When monoclinic scandium indium aluminum nitride Sc₂In₂Al₃N₇ (space group Cm, monoclinic) is calculated with DD-RSH-CAM, the theoretical minimum vertical band gap is 3.870 eV.

We ran HSE06 on orthorhombic magnesium zinc sulfide MgZn₅S₆ (space group C222, orthorhombic) (uniaxial strain ε = -3% along [001]) and found that its theoretical minimum vertical band gap is 3.474 eV, its hole effective mass (harmonic mean over directions) is 0.475 m₀ and its median optical transition energy is 7.632 eV.

We ran HSE06 on tetragonal gallium sulfide Ga₂S₃ (space group I4₁md, tetragonal) (uniaxial strain ε = -2% along [001]) and found that its theoretical minimum vertical band gap is 3.801 eV, its E_strain is 1.931 meV/atom and its longitudinal stress in uniaxial tension (+) or compression (−) is -1.177 GPa. Experiment gives unstrained Ga2S3 (Cc) a band gap of 3.2 eV.

When CO₂ phase I (external pressure of 6 GPa) is calculated with HSE06+D3, the theoretical minimum vertical band gap is 9.085 eV and the hole effective mass (harmonic mean over directions) is 3.024 m₀.

When cubic Ba₂MgSeO₆ (space group Fm3̄m, cubic) (+2.4% (001) biaxial strain) is calculated with DD-r2SCANH, the theoretical minimum vertical band gap is 3.230 eV and the median optical transition energy is 11.97 eV.

When rhombohedral CuTeAsSe (space group R3m, rhombohedral) is calculated with PBEsol, the theoretical minimum vertical band gap is 0.442 eV.

We ran HSE06 on Mg3Zn3Se5Te (space group P3m1) and found that its theoretical minimum vertical band gap is 1.691 eV and its hole effective mass (harmonic mean over directions) is 0.345 m₀.

When rhombohedral PbCdSTe (space group R3m, rhombohedral) is calculated with r²SCAN, the theoretical minimum vertical band gap is 0.890 eV.

We ran HSE06 on SrHgF4 (space group Cmcm) and found that its theoretical minimum vertical band gap is 3.369 eV.

We ran HSE06 on triclinic CaGe₂O₅ (space group P1̄, triclinic) (+2% (010) biaxial strain) and found that its theoretical minimum vertical band gap is 4.304 eV, its E_strain is 7.563 meV/atom and its mean in-plane stress (negative in compression) is 5.497 GPa.

We ran GW (G₀W₀@r2SCAN) on trigonal cesium lithium zirconium fluoride CsLiZrF₆ (space group P312, trigonal) (+3% equibiaxial strain in (0001), other strain components zero) and found that its theoretical minimum vertical band gap is 10.72 eV.

We ran GW (G₀W₀@r2SCAN) on monoclinic ordered AlSe₀.₅S₀.₅ (space group P2/m, monoclinic) and found that its theoretical minimum vertical band gap is 2.976 eV.

When cubic intermetallic NaBaHgBi (space group F4̄3m, cubic) (+0.5% (111) biaxial strain) is calculated with SCAN0, the theoretical minimum vertical band gap is 1.746 eV.

When rhombohedral magnesium lanthanum zirconium oxide MgLa₂ZrO₆ (space group R3̄, rhombohedral) is calculated with r²SCAN, the theoretical minimum vertical band gap is 4.872 eV.

When rhombohedral AlBP₂ (space group R3m, rhombohedral) is calculated with HSE06, the theoretical minimum vertical band gap is 2.192 eV.

When rhombohedral sodium gold sulfide Na₃AuS₂ (space group R32, rhombohedral) is calculated with HSE12s, the theoretical minimum vertical band gap is 3.314 eV and the hole effective mass (harmonic mean over directions) is 1.589 m₀.